Q: What does Ziman's formula (on r2SCAN's electron-phonon coupling, with PBEsol's spin-orbit correction) give for trigonal platinum dibismuthide (P31m, #157)?
A: The temperature coefficient of the phonon-limited resistivity at room temperature (r2SCAN, with any spin-orbit correction) is 0.340 % per K.

Q: What does Ziman's formula (on r2SCAN's electron-phonon coupling, with PBEsol's spin-orbit correction) give for Zr3HfN4 (Pm-3m, #221) (spin-orbit: if heavy)?
A: The temperature coefficient of the phonon-limited resistivity at room temperature (r2SCAN, with any spin-orbit correction) is 0.417 % per K.

Task: estimate the Ziman's formula (on r2SCAN's electron-phonon coupling, with PBEsol's spin-orbit correction) result for Mo3WTa2 (P4mm, #99) (spin-orbit: if heavy).
Answer: temperature coefficient of the phonon-limited resistivity at room temperature (r2SCAN, with any spin-orbit correction) 0.375 % per K

Task: estimate the Ziman's formula (on r2SCAN's electron-phonon coupling, with PBEsol's spin-orbit correction) result for In3Au2Cs (R-3m, #166) (spin-orbit: if heavy).
Answer: temperature coefficient of the phonon-limited resistivity at room temperature (r2SCAN, with any spin-orbit correction) 0.341 % per K

Q: What does Ziman's formula (on r2SCAN's electron-phonon coupling, with PBEsol's spin-orbit correction) give for Sn3Th5B (P63/mcm, #193) (spin-orbit: if heavy)?
A: The temperature coefficient of the phonon-limited resistivity at room temperature (r2SCAN, with any spin-orbit correction) is 0.352 % per K.

Task: estimate the Ziman's formula (on r2SCAN's electron-phonon coupling, with PBEsol's spin-orbit correction) result for BiY4CsTe4 (R3m, #160) (spin-orbit: if heavy).
Answer: temperature coefficient of the phonon-limited resistivity at room temperature (r2SCAN, with any spin-orbit correction) 0.346 % per K

Q: What does Ziman's formula (on r2SCAN's electron-phonon coupling, with PBEsol's spin-orbit correction) give for In3Te4 (R-3m) (spin-orbit: if heavy)?
A: The temperature coefficient of the phonon-limited resistivity at room temperature (r2SCAN, with any spin-orbit correction) is 0.338 % per K.

Task: estimate the Ziman's formula (on r2SCAN's electron-phonon coupling, with PBEsol's spin-orbit correction) result for Ru7Ta (P-6m2, #187).
Answer: temperature coefficient of the phonon-limited resistivity at room temperature (r2SCAN, with any spin-orbit correction) 0.371 % per K